{"formula": "tetragonal Ag2CuPSe4", "sg": "I-4", "xc": "HSE06+D3", "theoretical Eg [eV]": 1.51}
{"formula": "Ni7PdGa16S32", "sg": "C2/m", "xc": "r2SCAN+rVV10", "ΔEf [eV per atom]": -0.73}
{"formula": "YScTiO5", "sg": "Pnma", "xc": "HSE06", "V/N [Å3/atom]": 12.4}
{"formula": "orthorhombic Pd2Pt3Al2", "sg": "Ibam", "xc": "r2SCAN", "net spin moment [μB per atom]": 0.00}
{"formula": "monoclinic Pt14Te25", "sg": "Cm", "case": "(001) slab, slab: large", "xc": "BEEF-vdW, on RPBE's structures", "remark": "relaxed again to a volume 8% larger than its try's", "adsorption energy ΔE_ads of OH calculated with the BEEF-vdW functional [eV]": -0.65, "adsorption energy ΔE_ads of OOH calculated with the BEEF-vdW functional [eV]": 2.44, "BEEF-vdW adsorption energy difference (OH minus OOH) [eV]": -3.09}
{"formula": "tetragonal Hf4Ta12InSe7", "sg": "P4mm", "xc": "r2SCAN+rVV10", "calculated density [g cm⁻³]": 12.73, "formation energy with respect to competing phases [meV per atom]": 95, "cohesive energy per atom [eV per atom]": 6.79, "electronic DOS g(EF) [per eV per atom]": 0.43}
{"formula": "trigonal BS", "sg": "P-3c1", "xc": "HSE06", "theoretical Eg (direct) [eV]": 3.47}
{"formula": "trigonal HfCu2As2", "sg": "P-3m1", "case": "(01-12) slab", "xc": "r2SCAN", "surface energy γ [J m⁻²]": 0.64}